Task: estimate the GGA-PBE result for ordered Hf0.5Zr0.5SiO4 (I-4m2, No. 119).
Answer: reciprocal of the direction-averaged inverse hole effective mass 2.332 m0

Task: estimate the GGA-PBE result for ScTaO4 (Cmmm, No. 65).
Answer: reciprocal of the direction-averaged inverse hole effective mass 2.130 m0

Task: estimate the PBE+U result for GdFe4As12 (Im-3).
Answer: maximum local spin moment 6.920 Bohr magnetons

Task: estimate the GGA-PBEsol result for Mo2RhPt (Pmm2) (+0.8% biaxial strain in the (100) plane).
Answer: density of states N(E) averaged over approximately EF ± 0.2 eV 0.892 states/eV per atom, strain-induced change in total energy 2.222 meV per atom and average in-plane stress (tensile positive) 3.112 GPa